r²SCAN predicts that intermetallic Mg8Ni2Pt (space group C2/m) has a field gradient Vzz (Ni) of 1.34 ×10²¹ V/m², a field gradient's asymmetry (Ni) of 0.17, a quadrupole coupling size (Ni) of 5.24 MHz and a highest NQR line (Ni) of 2.63 MHz.